First-principles data

According to r2SCAN+SOC, a (110)-oriented cubic AuAgSb surface (F$\bar{4}$3m) (9.1 Å film) has a calculated bandgap of 0.00 eV.
At the HISS level, a (010)-oriented monoclinic Ca$_{3}$Sc$_{2}$HfAs$_{6}$ surface (C2/m) (5.9 Å film) shows a calculated bandgap of 0.00 eV.
At the DD-RSH-CAM level, rhombohedral BeZn$_{3}$Se$_{3}$S (R3m) shows a calculated bandgap of 3.57 eV.
At the SCAN0 level, orthorhombic Ba$_{3}$TaN$_{3}$ (Cmcm) shows a calculated bandgap of 1.84 eV.
At the r2SCAN+rVV10 level, a (110)-oriented cubic Rb$_{2}$KCoH$_{6}$ surface (Fm$\bar{3}$m) (5.9 Å film) shows a calculated bandgap of 1.45 eV.
According to HSE, the (110) surface of B19 WIr (Pmma) (8.2 Å film) has a calculated bandgap of 0.00 eV.
According to r²SCAN, rhombohedral sodium tantalate (R3c) has a calculated bandgap of 3.41 eV. When NaTaO3 (phase not stated) is measured, the band gap is 4.0 eV (powder, NiO-loaded photocatalyst).
According to HSE, a (11$\bar{2}$0)-oriented trigonal NaLiZnTe$_{2}$ surface (P3m1) (8.8 Å film) has a calculated bandgap of 2.70 eV.
According to HSE, a (010)-oriented monoclinic CsLiCd$_{3}$O$_{4}$ surface (Cm) (3.7 Å film) has a calculated bandgap of 2.48 eV.
According to HSE, a (11$\bar{2}$0)-oriented rhombohedral Ag$_{5}$Al$_{3}$ surface (R3m) (5.8 Å film) has a calculated bandgap of 0.00 eV.
At the HSE12s level, the (100) surface of CsSrCl3 (P4/mbm) (7.8 Å film) shows a calculated bandgap of 6.18 eV.
At the HSE level, monoclinic Ti$_{2}$Cr$_{2}$C$_{3}$ (C2/m) shows a calculated bandgap of 0.00 eV.
At the HSE level, the (11-20) surface of SrNiF6 (R-3m) (7.1 Å film) shows a calculated bandgap of 4.23 eV.
According to r²SCAN, a slab model of the (110) surface of Mg$_{4}$ZnGa (about 12 Å thick) has a calculated bandgap of 0.00 eV.
At the HSE level, a (11$\bar{2}$0)-oriented rhombohedral Mg$_{2}$Cd$_{2}$Se$_{3}$Te surface (R3m) (10.8 Å film) shows a calculated bandgap of 2.30 eV.
According to r²SCAN, a (100)-oriented tetragonal SrIrNiSb$_{2}$ surface (P4/nmm) (11.4 Å film) has a calculated bandgap of 0.00 eV.
At the HSE level, the (010) surface of Y4CuIn (P21/m) (7.0 Å film) shows a calculated bandgap of 0.00 eV.
At the r2SCAN+rVV10 level, a sheet of Pb2GeBr6 (P-31m) (4 layers) shows a calculated bandgap of 2.53 eV.
At the BLYP level, cubic MgLaCdIn (F$\bar{4}$3m) shows a calculated bandgap of 0.00 eV.
According to HSE, a (010)-oriented monoclinic Sr$_{3}$Zn$_{2}$Sn$_{4}$ surface (C2/m) (9.3 Å film) has a calculated bandgap of 0.00 eV.
At the HSE06+D3(BJ) level, HfTiS3Se (P1) shows a calculated bandgap of 0.82 eV.
At the HISS level, a (110)-oriented tetragonal CrRu$_{2}$Zn surface (P4/mmm) (4.1 Å film) shows a calculated bandgap of 0.00 eV.
According to HSE, the (100) surface of K2CdCl4 (C2/m) (11.5 Å film) has a calculated bandgap of 5.08 eV.
At the HSE level, monoclinic MgMn$_{2}$Cl$_{6}$ (C2/m) (remark: not the ground state) shows a calculated bandgap of 4.66 eV.
At the SOGGA level, a (111)-oriented cubic platinum(II,IV) oxide surface (Pm$\bar{3}$n) (4.8 Å film) shows a calculated bandgap of 0.00 eV.
At the HSE06@PBE level, the (100) surface plane of Cd3SSeTe (Imm2) (8.7 Å film) shows a calculated bandgap of 1.88 eV.
According to HSE06+D3(BJ), triclinic Hf$_{2}$Nb$_{2}$Se$_{3}$STe$_{4}$ (P1) has a calculated bandgap of 0.00 eV.
According to HSE, a (100)-oriented tetragonal CaRhGa$_{3}$ surface (I4mm) (12.6 Å film) has a calculated bandgap of 0.00 eV.
At the HSE level, a (11$\bar{2}$0)-oriented trigonal SrYZn$_{2}$Ga$_{2}$ surface (P$\bar{3}$m1) (4.4 Å film) shows a calculated bandgap of 0.00 eV.
At the optB88-vdW level, triclinic AlGa$_{3}$PAs$_{2}$Sb (P1) shows a calculated bandgap of 0.40 eV.
At the HSE level, Ra2ScSbO6 (Fm-3m) shows a calculated bandgap of 5.10 eV.
At the r2SCAN+SOC level, a (110)-oriented tetragonal TaRh$_{2}$Ga surface (P4/mmm) (8.1 Å film) shows a calculated bandgap of 0.00 eV.